Computed values

B2GP-PLYP-D3(BJ)//ωB97X-D3(BJ) predicts that the gas-phase dissociative electron attachment e⁻ + Hdmap → dmap⁻ + H (parent molecule: 1-dimethylamino-2-propanol, dmap: 1-dimethylamino-2-propoxyl radical) (remark: not checked against measurements) has a thermochemical threshold energy at 0 K of 2.57 eV.
r2SCAN predicts that P42/nmc tetragonal HfO2, Mg on 3.12% of cation sites, compensating O vacancies on 1.56% of O sites (epitaxially strained to the (001) plane of the polar phase at -1% biaxial strain, in its own lowest-energy orientation, single Hf31MgO63 SQS) (remark: not checked against measurements; the tetragonal cell is distorted, and is tetragonal only on average) has a shortest edge of the pseudocubic cell of 4.977 Å, a middle edge of the pseudocubic cell of 5.125 Å and a longest edge of the pseudocubic cell of 5.187 Å.